Calculated properties

According to scalar-relativistic ωB97M-V, an isolated pair of neutral Li and Y atoms (lowest electronic state found, classical scattering by the repulsive part of the potential, by centre-of-mass energy) (remark: not checked against measurements) has a σ$_m$ at 100 eV of 2.09 Å², a σ$_m$ at 300 eV of 1.04 Å², a σ$_m$ at 1000 eV of 0.429 Å² and a σ$_m$ at 3000 eV of 0.156 Å².

According to PBE0-D3(BJ), the gas-phase reaction Ir(EtCp)(C2H4)2 + NH3 → Ir(NH2)(C2H4)2 + EtCpH (remark: not checked against measurements) has an enthalpy of reaction at 298 K of 222.0 kJ mol⁻¹ and an entropy of reaction at 298 K and 1 bar of 45 J/(mol K).

According to DD-r2SCAN, the N-N pair (N$_{i}$–N$_{i}$) in hexagonal gallium nitride (charge-state-specific ground-state geometry) (remark: not checked against measurements) has a (2+/1+) double donor level above the valence band of 1.91 eV, a pressure coefficient of ε(+2/+1) − E$_V$ of -8 meV/GPa and a d(E$_C$ − E$_T$)/dp, +2/+1 level of 45 meV/GPa.

According to GGA-PBEsol, aluminum-doped tetragonal Hf$_{0.5}$Zr$_{0.5}$O$_2$ (space group P42/nmc) with Al on 12.5% of its cation sites and compensating vacancies on 3.12% of its O sites (no applied stress, one SQS realization with cell contents Hf$_{14}$Zr$_{14}$Al$_4$O$_{62}$) (remark: the same calculation in r2SCAN+rVV10 missed its lab check; the tetragonal cell is distorted, and is tetragonal only on average) has a mean static dielectric constant at fixed strain of 26.2, a lowest principal static dielectric constant at constant strain of 21.9, an intermediate principal component of the static permittivity tensor (clamped) of 26.6 and a largest principal low-frequency dielectric constant, clamped (fixed strain) of 30.0.